Calculated properties

PBE0-1/3 run on CsVS2O8 in P-3, Li_i⁰ center, 36-atom supercell finished: calculated energy of the lowest unoccupied state relative to the highest occupied state = 0.986 eV, total spin magnetic moment of the cell = 7 μ_B, maximum site-projected spin moment = 1.938 μ_B
evGW0@r²SCAN run on chalcopyrite magnesium silicon phosphide, Re_Si center, 1 out of 8 finished: calculated energy of the lowest unoccupied state relative to the highest occupied state = 0.666 eV
HSE06 run on SiO2 in P6322, Re substituting for Si, 25% Re (remark: doubtful: the cell's symmetry or starting geometry may have kept it from a lower structure) finished: calculated energy of the lowest unoccupied state relative to the highest occupied state = 0.000 eV
r²SCAN+rVV10 run on Cd2SeTe in Cm, Bi_Se center (site 4 of 4), 1 out of 8 finished: calculated energy of the lowest unoccupied state relative to the highest occupied state = 0.095 eV
PBEsol+D3(BJ) run on HgGa4As4S in Cm, neutral Ga vacancy (site 3 of 4), 30-atom cell finished: calculated energy of the lowest unoccupied state relative to the highest occupied state = 0.000 eV
HSE06 run on Sc2VO5 in I-4, Ta substituting for V (4-fold site), 1 in 5 finished: calculated energy of the lowest unoccupied state relative to the highest occupied state = 0.500 eV, total spin magnetic moment of the cell = 5 μ_B, maximum site-projected spin moment = 1.021 μ_B
DD-RSH-CAM run on scheelite-type CaMoO4 in I41/a, K substituting for Mo, 1 in 8 finished: calculated energy of the lowest unoccupied state relative to the highest occupied state = 0.000 eV, total spin magnetic moment of the cell = 3 μ_B, maximum site-projected spin moment = 0.586 μ_B
PBEsol run on CuSi2P3 in Cm, S_P center (next to 2 Cu and 2 Si), 1 out of 15 finished: calculated energy of the lowest unoccupied state relative to the highest occupied state = 0.000 eV
LDA run on CoPbO6At in P312 finished: calculated energy of the lowest unoccupied state relative to the highest occupied state = 0.000 eV
LDA run on rock-salt PbSe in Fm-3m, Pt substituting for Pb, 3.7% Pt finished: calculated energy of the lowest unoccupied state relative to the highest occupied state = 0.049 eV
M06-2X run on CrBO4 in I-4 finished: calculated energy of the lowest unoccupied state relative to the highest occupied state = 6.026 eV, maximum site-projected spin moment = 1.179 μ_B
HSEsol run on Ga6P4AsSb in P3m1, V_P⁰ center (site 4 of 4), 36-atom supercell (remark: doubtful: the moment doesn't fit the electron count, so bands are partly filled on this k-mesh) finished: calculated energy of the lowest unoccupied state relative to the highest occupied state = 0.000 eV, total spin magnetic moment of the cell = 1.995 μ_B, maximum site-projected spin moment = 0.152 μ_B
PBEsol run on In4Ga2As5Sb in P2, V_Ga⁰ center, 24-atom supercell (remark: doubtful: it relaxed to a cell whose proportions differ from the given one's by over 8%) finished: calculated energy of the lowest unoccupied state relative to the highest occupied state = 0.000 eV
vdW-DF2 run on In3AlAs3Sb in Pmm2, S substituting for Sb, 1 in 4 finished: calculated energy of the lowest unoccupied state relative to the highest occupied state = 0.000 eV
HSE06 run on In5GaP6 in P2, O_P center (next to 1 Ga and 3 In), 1 out of 12 finished: calculated energy of the lowest unoccupied state relative to the highest occupied state = 0.000 eV
HSE06 run on Tl2ReBr6 in C2/m, Se_Br center (site 1 of 2), 1 out of 24 (remark: not the ground state) finished: calculated energy of the lowest unoccupied state relative to the highest occupied state = 1.130 eV, total spin magnetic moment of the cell = 11 μ_B, maximum site-projected spin moment = 2.211 μ_B
PBEsol run on BaH2Ni3V2O10 in R-3m, Au substituting for Ni, 1 in 6 (remark: not the ground state; doubtful: the moment doesn't fit the electron count, so bands are partly filled on this k-mesh) finished: calculated energy of the lowest unoccupied state relative to the highest occupied state = 0.000 eV
BEEF-vdW run on HgGeSb2 in I-42d, Si_Ge center, 1 out of 10 finished: calculated energy of the lowest unoccupied state relative to the highest occupied state = 0.000 eV
PBEsol run on GeSi3 in P-4m2, P substituting for Si (site 3 of 4), 1 in 24 finished: calculated energy of the lowest unoccupied state relative to the highest occupied state = 0.000 eV
PBEsol run on InGa2As2Sb in I-4m2, Be_Ga center, 1 out of 10 finished: calculated energy of the lowest unoccupied state relative to the highest occupied state = 0.000 eV
r²SCAN+D3(BJ) run on Ga8Te2Se5S in P1, As_Te center (site 2 of 2), 1 out of 4 finished: calculated energy of the lowest unoccupied state relative to the highest occupied state = 0.000 eV
DD-PBE0 run on NaLiY2F8 in Cmcm, O_F center (next to 1 Na and 2 Y), 1 out of 16 finished: calculated energy of the lowest unoccupied state relative to the highest occupied state = 7.545 eV, total spin magnetic moment of the cell = 1 μ_B, maximum site-projected spin moment = 0.887 μ_B
mBEEF run on ZrSnS3Se in Pmn21, Sn_i⁰ center, 24-atom supercell finished: calculated energy of the lowest unoccupied state relative to the highest occupied state = 0.000 eV
HSE06+D3(BJ) run on zirconium pentatelluride (ZrTe5) in Cmcm, Bi_Zr center, 1 out of 6 finished: calculated energy of the lowest unoccupied state relative to the highest occupied state = 0.000 eV
OFR2 run on Ga6P2AsSb3 in P1, V_Ga⁰ center (site 6 of 6), 24-atom supercell finished: calculated energy of the lowest unoccupied state relative to the highest occupied state = 0.000 eV
HSE06 run on CdZnTe2 in Cm, In_Zn center (site 3 of 4), 1 out of 12 finished: calculated energy of the lowest unoccupied state relative to the highest occupied state = 0.000 eV
SCAN+rVV10 run on α-lead dioxide in Pbcn, Sb_Pb center, 1 out of 8 finished: calculated energy of the lowest unoccupied state relative to the highest occupied state = 0.000 eV
optB86b-vdW run on stannite copper cadmium tin selenide finished: calculated energy of the lowest unoccupied state relative to the highest occupied state = 0.000 eV
HSE06 run on alpha-PbO2-type tin dioxide, Ir_Sn center, 1 out of 8 finished: calculated energy of the lowest unoccupied state relative to the highest occupied state = 2.016 eV, total spin magnetic moment of the cell = 1 μ_B, maximum site-projected spin moment = 0.590 μ_B
r²SCAN+D3(BJ)-ATM run on La5Rh2Bi in Fmmm, Bi_i⁰ center, 32-atom supercell finished: calculated energy of the lowest unoccupied state relative to the highest occupied state = 0.000 eV
HSE06 run on Ag2CdSnS3Se in Cm, Zn_Ag center, 1 out of 8 finished: calculated energy of the lowest unoccupied state relative to the highest occupied state = 0.000 eV
HSE06 run on SrCuBi in P63/mmc, Pd_Cu center, 1 out of 8 finished: calculated energy of the lowest unoccupied state relative to the highest occupied state = 0.000 eV